{"formula": "α-cristobalite SiO₂(101) surface with 4.9 single silanol groups/nm²", "case": "reaction O-H* + B(OiPr)3 → O-B(OiPr)2* + iPrOH (first ligand exchange), simulation cell of area 1.63 nm²", "xc": "r2SCAN+rVV10", "remark": "this method missed its lab check on barriers", "forward barrier from the adsorbed state [eV]": 0.96, "ΔE‡ relative to separated reactants [eV]": -0.11, "activation barrier for the reverse reaction, starting from the adsorbed products [eV]": 1.11, "overall energy barrier including desorption (largest rise from any state to a subsequent one) [eV]": 0.96}